{"formula": "low-density amorphous InGaZnO4 (4.75 g/cm³)", "case": "O atom (bonded to 2 Ga and 1 Zn; 3.16 Å from the defect) at interstitial H (charge +1; as a hydroxyl; nearest metals Ga at 2.4 Å, Ga at 2.6 Å, Zn at 2.7 Å, Zn at 2.9 Å and In at 3.2 Å)", "xc": "r2SCAN meta-GGA", "remark": "not checked against measurements; a learned potential made the glass; without the cell's charged background, about 0.2 eV higher per unit of positive charge; with the core hole its sign may differ", "initial-state O 1s core-level binding energy shift relative to the O average in the defect-free film [eV]": 0.31, "ΔEB(O 1s, initial state) with respect to the same site in the defect-free cell [eV]": 0.11}
{"formula": "amorphous HfO2 with 6.7×10¹⁴ OH/cm²", "case": "reaction O-H* + Hf(MeCp)2Me(OMe) → O-Hf(MeCp)2Me* + MeOH (Hf(MeCp)2Me(OMe) = methoxo(methyl)bis(methylcyclopentadienyl)hafnium) at a full inhibitor layer of (dimethylamino)trimethylsilane (bound by SiMe3(NMe2) + H* → SiC3H9* + C2H7N; 2.5 per nm²), less one molecule per cell,, simulation cell cross-section 1.19 nm²", "xc": "optB88-vdW//r2SCAN+rVV10", "remark": "not checked against measurements; one patch of a glass that a learned potential made", "ETS relative to the separated reactants [eV]": 0.19, "activation energy from the adsorbed state [eV]": 1.61, "ΔETS = ETS(with inhibitor) − ETS(without inhibitor), best site on each surface [eV]": 0.96, "ΔE, separated reactants → adsorbed products [eV]": -0.85, "reaction energy to the fully separated products, referenced to the separated reactants [eV]": -0.04}
{"formula": "amorphous SiO2 with 4.1×10¹⁴ OH/cm²", "case": "reaction [C6H4N3]* + RuO4 → [C6H4N3]O2RuO2* at a full inhibitor layer of benzotriazole (bound by benzotriazole + OH* → C6H4N3* + H2O; 2.1 per nm²), simulation cell cross-section 1.45 nm²", "xc": "rev-vdW-DF2//r2SCAN+rVV10", "remark": "not checked against measurements; one patch of a glass that a learned potential made; the slab has a lower form", "ETS relative to the separated reactants [eV]": 0.12, "activation energy from the adsorbed state [eV]": 0.63, "ΔE, separated reactants → adsorbed products [eV]": -0.70}
{"formula": "gaseous Sn(OH)4⁺", "case": "doublet, cation of: tetrahydroxotin", "xc": "ωB97X-D3(BJ)", "ZPVE [eV]": 1.441}
{"formula": "reaction [CH3][N]1[Si]2[N]([CH3])[C]12[CH3]* → cyclo[C(CH3)(NCH3)N(CH3)Si]* on Ru(10-11)", "xc": "harmonic transition-state theory on r2SCAN+rVV10//rev-vdW-DF2", "remark": "the same calculation in rev-vdW-DF2 missed its lab check on barriers; a pose with a barely broken bond is lower; further bonds break past the saddle", "base-10 logarithm of the reverse reaction rate constant in s⁻¹ at 300 °C": 8.9}
{"formula": "rock salt Al0.75Sc0.25N with Gd on 2.08% of the cation sites", "case": "stress-free, one quasi-random Al35Sc12GdN48 cell", "xc": "DFT-LDA", "remark": "the same calculation in r2SCAN+rVV10 missed its lab check", "relative energy (wurtzite phase = 0) [meV per formula unit]": 79.7}
{"formula": "reaction [RuCl2(CO)3]2(g) + 5/3 Si3H8(g) → Ru2Si3(s) + 2 SiCl2(g) + 6 CO(g) + 20/3 H2(g)", "xc": "ωB97M-V with measured sublimation enthalpies and rev-vdW-DF2's formation energy of the solid", "remark": "this method missed its lab check", "enthalpy of reaction at 298 K [eV]": -0.79}